Computed values

crystal  system  method  remark  thermodynamic threshold (T = 0 K) [eV]
the gas-phase dissociative ionization e⁻ + MoCl5(OH) → MoCl4(OH)⁺ + Cl + 2 e⁻  -  PBE0-D3(BJ)//ωB97X-D3(BJ)  not checked against measurements  10.27
CoCl2⁻ formation through loss of neutral C2H4 in DEA to gaseous CoCl2(C2H4)  -  CCSD(T)//ωB97X-D3(BJ)  not checked against measurements  -1.90
gas-phase negative ion formation via e⁻ + ZrF4(C2H4) → ZrF3(C2H4) + F⁻  -  r²SCAN-D4//ωB97X-D3(BJ)  not checked against measurements  2.56
dissociative attachment (e + NiO → Ni + O⁻, gas phase)  -  PBE0-D3(BJ)//ωB97X-D3(BJ)  not checked against measurements; the double hybrid and the other functionals disagree  2.21
gas-phase reaction e + In(NCO) → In⁺ + NCO + 2e  -  r²SCAN-D4//ωB97X-D3(BJ)  not checked against measurements  10.01
F-loss channel forming C6F5⁻ in DEA to gaseous C6F6  parent molecule: hexafluorobenzene  ωB97M-V//ωB97X-D3(BJ)  not checked against measurements  2.08
the gas-phase dissociative electron attachment e⁻ + AlCl2(NH2) → AlCl(NH2) + Cl⁻  -  PBE0-D3(BJ)//ωB97X-D3(BJ)  not checked against measurements  1.44
gas-phase negative ion formation via e⁻ + RuClBr2 → RuClBr + Br⁻  -  CCSD(T)//ωB97X-D3(BJ)  not checked against measurements  -1.35
gas-phase ion-pair formation e⁻ + SiMe3(NMe2) → SiMe2(NMe2)⁺ + CH3⁻ + e⁻  -  ωB97M-V//ωB97X-D3(BJ)  not checked against measurements  9.20
the gas-phase dissociative ionization e⁻ + CBrI3 → CI3⁺ + Br + 2 e⁻  -  r²SCAN-D4//ωB97X-D3(BJ)  -  9.41
gas-phase dissociative electron attachment e⁻ + GeCl2(NHMe2) → GeCl(NHMe2)⁻ (as loosely held pieces) + Cl  -  ωB97M-V//ωB97X-D3(BJ)  not checked against measurements  3.67
the gas-phase dissociative electron attachment e⁻ + 1,4-C6H4F2 → C6H3F2 (SMILES Fc1[c]cc(F)cc1) + H⁻  parent molecule: 1,4-difluorobenzene  ωB97M-V//ωB97X-D3(BJ)  not checked against measurements  4.19